Compound  Symmetry  Case  Theory  Result
Ta5Ru  Cmmm  -  r²SCAN  electronic density of states near the Fermi level (within about 0.4 eV) 0.760 states/eV per atom
Cr₂P  Fm-3m  -  PBEsol+SOC  electronic density of states near the Fermi level (within about 0.4 eV) 1.212 states/eV per atom; highest spin moment of any atom 1.620 μB; maximum magnitude of the site-projected orbital moment 0.008 μB
PdSn₄  Ccce  -  PBEsol  electronic density of states near the Fermi level (within about 0.4 eV) 0.385 states/eV per atom
MnP-type PdSi  Pnma  -  HSE06  electronic density of states near the Fermi level (within about 0.4 eV) 0.207 states/eV per atom
B₃CoHf  Cmcm  -  PBEsol  electronic density of states near the Fermi level (within about 0.4 eV) 0.245 states/eV per atom
FeSe₂Zr₆  P-62m  -  SCAN+rVV10  electronic density of states near the Fermi level (within about 0.4 eV) 0.740 states/eV per atom
Ba₂CuGe₃Zn₄  P-4m2  -  LDA  electronic density of states near the Fermi level (within about 0.4 eV) 0.347 states/eV per atom
Co₃GeNb₂  P6₃/mmc  -  PBEsol  electronic density of states near the Fermi level (within about 0.4 eV) 1.183 states/eV per atom
Bi₂PPbSbSnZn₂  P1  1 + 1 superlattice  r²SCAN  electronic density of states near the Fermi level (within about 0.4 eV) 0.128 states/eV per atom
BNiPd  P4/nbm  2 + 2 superlattice  r²SCAN  electronic density of states near the Fermi level (within about 0.4 eV) 0.519 states/eV per atom
Sc2Os3Co  R-3m  -  r²SCAN  electronic density of states near the Fermi level (within about 0.4 eV) 0.706 states/eV per atom; spin polarization around the Fermi energy -23.08 %; highest spin moment of any atom 1.423 μB
CdSe  Fm-3m  -  TM  electronic density of states near the Fermi level (within about 0.4 eV) 0.297 states/eV per atom
AuPd  Fd-3m  2 + 2 superlattice  PBEsol  electronic density of states near the Fermi level (within about 0.4 eV) 0.729 states/eV per atom
Hf2Zr2C2SeS  P-6m2  1 + 1 superlattice  N12  electronic density of states near the Fermi level (within about 0.4 eV) 0.208 states/eV per atom
Ag₂Mg₃Sr  P6/mmm  -  r²SCAN  electronic density of states near the Fermi level (within about 0.4 eV) 0.497 states/eV per atom
MoW3  Immm  -  PBEsol  electronic density of states near the Fermi level (within about 0.4 eV) 0.520 states/eV per atom
CHf₄N₂  I-4m2  -  rev-vdW-DF2  electronic density of states near the Fermi level (within about 0.4 eV) 0.483 states/eV per atom
HfN₂Nb₄Zr  P4mm  1 + 1 superlattice  MS-PBEl  electronic density of states near the Fermi level (within about 0.4 eV) 0.793 states/eV per atom
InSb₄Tl  P6/mmm  2 + 2 superlattice  PBEsol  electronic density of states near the Fermi level (within about 0.4 eV) 0.501 states/eV per atom
CoIrW₂  Pmma  1 + 1 superlattice  LDA  electronic density of states near the Fermi level (within about 0.4 eV) 0.832 states/eV per atom
BrI₅Ti₂  Amm2  -  rev-vdW-DF2  electronic density of states near the Fermi level (within about 0.4 eV) 0.917 states/eV per atom
CrMoP₂  P-6m2  4 + 4 superlattice  HSE06  electronic density of states near the Fermi level (within about 0.4 eV) 0.307 states/eV per atom
BrCeSe  P4/nmm  -  BEEF-vdW  electronic density of states near the Fermi level (within about 0.4 eV) 1.568 states/eV per atom; spin polarization around the Fermi energy 97.27 %; highest spin moment of any atom 0.998 μB
Fe₂NiPt₃  P4/mmm  -  r²SCAN+rVV10  electronic density of states near the Fermi level (within about 0.4 eV) 0.808 states/eV per atom; spin polarization around the Fermi energy -60.77 %; highest spin moment of any atom 3.284 μB